| Crystal | Symmetry | System | Method | K_0 [GPa] | experiment |
|---|---|---|---|---|---|
| Ba4SSe3 | Cmmm, No. 65 | - | PET-OMAD-S (machine-learned potential) | 40 | - |
| Heusler TiRu2Al | Fm-3m, No. 225 | - | SevenNet-0 (machine-learned potential) | 201 | - |
| Hg2SiSe4 | I-42m | - | r2SCAN | 31 | - |
| PdZn4 | Immm, No. 71 | using the PdCu4 cell parameters | PET-OMAD-S (machine-learned potential) | 227 | - |
| MnFe3Ga4 | P4/mmm, No. 123 | - | PET-OMat-S (machine-learned potential) | 142 | - |
| SrPd5Ge2 | Immm, No. 71 | - | PET-OMat-S (machine-learned potential) | 99 | - |
| Ag6BiSbTe4Se4 | P1, No. 1 | - | PET-MAD-S 1.6 (machine-learned potential) | 31 | - |
| elemental ruthenium | Fm-3m, No. 225 | - | GFN1-xTB (tight binding) | 216 | Ru (hexagonal, P63/mmc): bulk modulus = 321 GPa |
| YCu2GeP | I4mm, No. 107 | - | MACE-MPA-0 (machine-learned potential) | 97 | - |
| C5H8BrIN2OSe | P-1, No. 2 | - | rVV10 | 15 | - |
| TiNi6Pb | P4/mmm, No. 123 | using the TiNi6Ge cell parameters | PET-OMat-S (machine-learned potential) | 257 | - |
| Li2HgSiSe4 | I-42m | - | WC | 38 | - |